Computed values

crystal; space group; system; theory; result
trigonal Pt2Al3; P-3m1; -; optB88-vdW; DOS near E_F (about ±0.4 eV) 0.189 states/eV per atom
orthorhombic Co3Ga2Ge; Cmmm; -; DFT (LDA); "DOS near E_F (about ±0.4 eV) 0.678 states/eV per atom; DOS spin polarization near E_F 7.51 %; largest on-site spin moment 0.427 μ_B"
triclinic Fe2NiP; P1; Mo_Fe defect (next to 7 Fe, 3 Ni and 4 P), 1 out of 16; DFT-HSE06; "DOS near E_F (about ±0.4 eV) 0.323 states/eV per atom; DOS spin polarization near E_F -30.37 %; cell spin magnetic moment 41.13 μ_B; largest on-site spin moment 3.130 μ_B"
hP12-WB2; P63/mmc; -; DFT-r2SCAN; DOS near E_F (about ±0.4 eV) 0.251 states/eV per atom